First-principles data

| compound | symmetry | system | functional | remark | top optical phonon [cm-1] |
|---|---|---|---|---|---|
| CsCdTlF4 | #107 | same cell size and shape as CsMgTlF4 | DFT-HSE06 | without LO-TO splitting | 604 |
| BaZnO2 | P3121 | -3.6% uniaxial strain along [0001], other dimensions held | DFT-PBEsol | without LO-TO splitting | 640 |